Computed values

Task: estimate the SevenNet-l3i5 (machine-learned potential) result for Ti3Al5 (P4/mmm).
Answer: average volume per atom 15.8 A^3/atom

Task: estimate the optB88-vdW result for D022 Pd3In (ε_[110] = +0.75%, uniaxial).
Answer: average volume per atom 16.4 A^3/atom

Q: What does PBEsol give for MgZnSeS (P1)?
A: The average volume per atom is 21.9 A^3/atom.

Q: What does r²SCAN+rVV10 give for ZrRuI6 (P31m)?
A: The average volume per atom is 36.0 A^3/atom.